Calculated properties

According to DFT-r2SCAN, the dilute limit of Mg doping in C1 Nb3 (Pmmn, #59) has a dissolution energy of magnesium of 1.50 eV, a dissolution energy of magnesium at saturation of 1.50 eV and a volume change per Mg solute atom of 2.3 Å³.

At the DFT-r2SCAN level, the dilute limit of Mg doping in C3 Ti5 Zr1 (C2/m, #12) shows a dissolution energy of magnesium of 1.66 eV, a dissolution energy of magnesium at saturation of 1.70 eV and a volume change per Mg solute atom of -3.7 Å³.

According to DFT-r2SCAN, a dilute Mg solute in FeCo8 (I4/mmm) has a dissolution energy of magnesium of 0.37 eV, a dissolution energy of magnesium at saturation of 0.37 eV and a volume change per Mg solute atom of 4.1 Å³.

At the DFT-r2SCAN level, the dilute limit of Mg doping in Ga1 N3 Zr4 (P63/mmc, #194) shows a dissolution energy of magnesium of 0.28 eV, a dissolution energy of magnesium at saturation of 0.28 eV and a volume change per Mg solute atom of -3.1 Å³.

At the DFT-r2SCAN level, a dilute Mg solute in D03 Ta3W (Fm-3m) shows a dissolution energy of magnesium of 1.08 eV, a dissolution energy of magnesium at saturation of 1.08 eV and a volume change per Mg solute atom of 0.3 Å³.

According to DFT-r2SCAN, the dilute limit of Mg doping in Ge1 N1 Zr2 (P63/mmc, #194) has a dissolution energy of magnesium of -0.08 eV, a dissolution energy of magnesium at saturation of 0.42 eV and a volume change per Mg solute atom of -3.5 Å³.

At the DFT-r2SCAN level, the dilute limit of Mg doping in Ta4AlC3 MAX phase shows a dissolution energy of magnesium of -0.19 eV, a dissolution energy of magnesium at saturation of -0.19 eV and a volume change per Mg solute atom of -2.2 Å³.

According to DFT-r2SCAN, the dilute limit of Mg doping in C1 Ga2 Zr6 (P21/c, #14) has a dissolution energy of magnesium of 0.85 eV, a dissolution energy of magnesium at saturation of 0.89 eV and a volume change per Mg solute atom of -2.9 Å³.

According to DFT-r2SCAN, a dilute Mg solute in ScTi4N6 (Cmcm) has a dissolution energy of magnesium of -2.08 eV, a dissolution energy of magnesium at saturation of 0.20 eV and a volume change per Mg solute atom of 0.2 Å³.